1. SnHgSe2 in R3m, sheet, 3 layers: hybrid DFT (HSE06) (remark: doubtful: the run may have ended in a false, metastable or unconverged electronic or spin state) calculated bandgap 0.33 eV
2. trigonal FeCo4 in P-3m1, #164: BEEF-vdW calculated bandgap 0.00 eV
3. monoclinic lanthanum disilicate (La2Si2O7) in C2/m, #12: BEEF-vdW calculated bandgap 4.46 eV
4. tetragonal zirconium monotelluride (ZrTe) in P4/nmm, #129, nanosheet, number of layers: 1: r²SCAN+D3(BJ) calculated bandgap 0.00 eV